{"formula": "Y2Ir4GaSi3", "sg": "P-4m2, tetragonal", "xc": "r2SCAN", "EFG Vzz (Y) [×10²¹ V/m²]": 4.25, "(Vxx − Vyy)/Vzz at the Y site": 0.01, "EFG Vzz (Ga) [×10²¹ V/m²]": -2.31, "(Vxx − Vyy)/Vzz at the Ga site": 0.00, "modulus of the gallium nuclear quadrupole coupling e²Qq/h [MHz]": 9.54, "highest NQR transition frequency for Ga [MHz]": 4.77}
{"formula": "Ac2MgCoO6", "sg": "Fm-3m, cubic", "xc": "r2SCAN+U", "me* (DOS) [m₀]": 19, "effective density of states in the conduction band at 300 K [per cm³]": 2.1e+21, "energy offset of the next same-spin conduction band [eV]": 0.01, "effective hole mass [m₀]": 3.8, "mh* (DOS) [m₀]": 7.1, "300 K effective density of valence-band states NV [per cm³]": 4.8e+20}
{"formula": "C14H6N4O7", "sg": "P2_1, monoclinic", "xc": "r2SCAN+rVV10", "me* along a [m₀]": 10, "b-axis electron effective mass [m₀]": 10}
{"formula": "LiTlMnBr4", "sg": "I-4, tetragonal", "xc": "r2SCAN+U+rVV10", "modulus of the bromine nuclear quadrupole coupling e²Qq/h [MHz]": 87.9, "highest NQR transition frequency for Br [MHz]": 45.6}
{"formula": "SbF5", "sg": "C2/c", "xc": "r2SCAN+rVV10", "effective mass of holes in the b direction [m₀]": 14, "hole effective mass mh* at 10° from the (100) normal [m₀]": 15, "hole effective mass at 10 degrees from the crystallographic c direction [m₀]": 29}
{"formula": "scandium(II) oxide (ScO)", "sg": "R-3m, rhombohedral", "xc": "HSE06", "calculated VBM–CBM gap [eV]": 0.00}
{"formula": "TiVCoAl", "sg": "F-43m, cubic", "xc": "r2SCAN", "calculated minimum direct energy gap [eV]": 0.88}
{"formula": "C8H18Cl2N2O2Zn", "sg": "P-1, triclinic", "xc": "r2SCAN with spin–orbit coupling", "spin-orbit-induced spin splitting in the valence band [meV]": 0.00, "α (VB spin splitting) [eV Å]": 0.00, "conduction-band spin splitting [meV]": 0.00, "spin-splitting coefficient α for conduction electrons [eV Å]": 0.00}
{"formula": "Heusler ScCu2Ga", "sg": "Fm-3m", "xc": "r2SCAN", "NN Cu–Ga separation [Å]": 2.66, "NN Sc–Cu separation [Å]": 2.66}
{"formula": "AgAu5", "sg": "P4/mmm, tetragonal", "xc": "r2SCAN", "absorptive part of the interband relative permittivity at 3 eV": 7.6, "absorptive part of the interband relative permittivity at 5 eV": 4.4}
{"formula": "WMnNi6", "sg": "P4/mmm, tetragonal", "xc": "r2SCAN", "Fermi-level density of states [per eV per atom]": 0.28}
{"formula": "LaAuZn2", "sg": "Amm2, orthorhombic", "xc": "r2SCAN", "zinc 3d occupation number per atom": 9.9, "centroid of the occupied Zn 3d PDOS (EF = 0) [eV]": -7.48}
{"formula": "NbNi5", "sg": "F-43m, cubic", "xc": "r2SCAN", "average Nb Bader charge [e]": 1.39, "average Ni Bader charge [e]": -0.28}
{"formula": "NiSnSe4", "sg": "Imma, orthorhombic", "xc": "HSE06", "calculated VBM–CBM gap [eV]": 0.18}
{"formula": "LiFeMoO4Cl", "sg": "P2_1/m, monoclinic", "xc": "r2SCAN+U shifted to the HSE06 gap", "threshold energy for direct absorption of 1 per micrometer [eV]": 2.96, "calculated blueshift of the absorption onset from the bandgap [eV]": 0.11, "threshold energy for direct absorption of 10 per micrometer [eV]": 3.31, "linear absorption coefficient (direct transitions, 589 nm) [per μm]": 0.00, "ideal solar cell efficiency for a 0.5 μm thick absorber with direct absorption only [%]": 4.1}
{"formula": "ordered Hf0.125Zr0.625Ti0.25", "sg": "Immm, orthorhombic", "xc": "r2SCAN", "Hf-5d N(EF) per eV per Hf atom": 1.20, "Zr-4d N(EF) per eV per Zr atom": 0.82, "Ti-3d N(EF) per eV per Ti atom": 1.09}
{"formula": "yttrium dioxycarbonate (Y2O2(CO3))", "sg": "C2/c, monoclinic", "xc": "r2SCAN", "NN C–O separation [Å]": 1.27, "NN Y–O separation [Å]": 2.20}
{"formula": "FeNi5Pt2", "sg": "I4/mmm, tetragonal", "xc": "r2SCAN", "Fe-3d N(EF) per eV per Fe atom": 0.20, "Ni-3d N(EF) per eV per Ni atom": 0.82, "Pt-5d N(EF) per eV per Pt atom": 0.67}
{"formula": "LuRhF7", "sg": "P2_1, monoclinic", "xc": "r2SCAN", "average Bader volume per Lu atom [Å^3]": 11.2, "average Bader volume per Rh atom [Å^3]": 10.5, "average Bader volume per F atom [Å^3]": 13.9}
{"formula": "LuCu2O4", "sg": "I4_1/a, tetragonal", "xc": "r2SCAN", "elastic stiffness C16 [GPa]": 27.7}
{"formula": "Sc2HfNi4Si4", "sg": "Immm", "xc": "r2SCAN", "absorptive part ε2 of the interband dielectric function averaged from 800 to 2500 nm": 27}
{"formula": "Cs2KUBr6", "sg": "Fm-3m, cubic", "xc": "r2SCAN+U", "NN U–Br separation [Å]": 2.90, "NN K–Br separation [Å]": 3.11, "NN Cs–Br separation [Å]": 4.25}
{"formula": "RbAgFe2Br8", "sg": "P-3, trigonal", "xc": "r2SCAN+U+rVV10", "in-plane (ab) electron effective mass [m₀]": 15, "effective electron mass in the c direction [m₀]": 28}
{"formula": "Ba2PtGaAl2", "sg": "P4mm", "xc": "r2SCAN", "intraband plasma frequency [eV]": 3.66, "√⟨v_F²⟩ [×10⁵ m/s]": 5.98, "ρλ [×10⁻¹⁶ Ω m²]": 22.6, "plasma frequency along the direction where it is lowest [eV]": 1.47, "largest intraband plasma frequency [eV]": 4.36, "electrical resistivity times electron mean free path (ρ·λ) for transport along the best axis [×10⁻¹⁶ Ω m²]": 16.1}
{"formula": "Ag2Sc2PuS6", "sg": "C2/m", "xc": "r2SCAN", "electron effective mass m* [m₀]": 13.00}
{"formula": "YSc2Fe", "sg": "P4/mmm", "xc": "r2SCAN", "average volume per atom [A^3/atom]": 22.7}
{"formula": "C7H4Cl4FGaO", "sg": "P2_1/m, monoclinic", "xc": "r2SCAN+rVV10", "E_hull [meV per atom]": 194, "cohesive energy [eV/atom]": 4.75, "ρ_calc [g cm⁻³]": 1.99}
{"formula": "TlCdAsBr6", "sg": "P312, trigonal", "xc": "r2SCAN with spin–orbit coupling", "spin-orbit-induced spin splitting in the valence band [meV]": 37, "α (VB spin splitting) [eV Å]": 0.33, "conduction-band spin splitting [meV]": 15, "spin-splitting coefficient α for conduction electrons [eV Å]": 0.39}
{"formula": "Rb2AuNbS4", "sg": "Fddd, orthorhombic", "xc": "r2SCAN+rVV10", "b-axis electron effective mass [m₀]": 1.2, "me* along a [m₀]": 2.0, "effective electron mass in the c direction [m₀]": 2.1}
{"formula": "KMn(SeO4)2", "sg": "P-1", "xc": "r2SCAN", "me* (DOS) [m₀]": 16, "effective density of states in the conduction band at 300 K [per cm³]": 1.6e+21, "energy offset of the next same-spin conduction band [eV]": 1.07, "effective hole mass [m₀]": 5.5, "mh* (DOS) [m₀]": 7.5, "300 K effective density of valence-band states NV [per cm³]": 5.2e+20}
{"formula": "CsKAgSb", "sg": "P2_1/m, monoclinic", "xc": "r2SCAN+rVV10", "formation energy from the elements [eV/atom]": -0.50}
{"formula": "Ni5SiB", "sg": "P4/mmm, tetragonal", "xc": "r2SCAN", "intensity reflection coefficient at 450 nm [%]": 58, "intensity reflection coefficient at 550 nm [%]": 61, "intensity reflection coefficient at 633 nm [%]": 61, "intensity reflection coefficient at 650 nm [%]": 62}